First-principles data

crystal, case, method, remark, C_Q(⁶⁷Zn) [MHz]
amorphous InGaZnO4 (cooled at 3 K/ps), "Zn atom (bonded to 4 O; 2.95 Å from the defect) at an O vacancy holding one H (charge +1; as H on metal; the missing O was bonded to 1 In, 1 Ga and 2 Zn; nearest metals Zn at 1.8 Å, In at 2.2 Å, Zn at 2.3 Å, Zn at 3.0 Å and Ga at 3.1 Å)", HSE06 on r2SCAN geometries, such values missed their lab check; a learned potential made the glass, -19.3